First-principles data

With MACE-MPA-0 (machine-learned potential), we obtain for NbScBa₂Se₆ in Fm3̄m, #225 a volume of 28.1 Å³ per atom.
Calculations on Th2Sn3Bi3 in R-3m (+1.5% uniaxial strain along [0001]) with DFT (PBEsol) yield a volume of 27.7 Å³ per atom.
With EAM (force field), we obtain for Al₅PtTi₂ in P2, #3 a volume of 16.3 Å³ per atom.
Calculations on AuAlI4 in C2/m (at 3 GPa) with PBE+D3(BJ) yield a volume of 29.5 Å³ per atom.
With MACE-MPA-0+D3(BJ) (machine-learned potential), we obtain for MgSn5O6 in Cm a volume of 17.9 Å³ per atom.
With GFN1-xTB (tight binding), we obtain for MoW₃S₂Se₆ in Pm, #6 a volume of 18.5 Å³ per atom.
Calculations on magnesium germanium nitride in P3m1, #156 (+3% (0001) biaxial strain) with DFT (r2SCAN) yield a volume of 12.5 Å³ per atom.
Calculations on RuCoNiAl6 in Imm2 with PET-OMat-S (machine-learned potential) yield a volume of 15.8 Å³ per atom.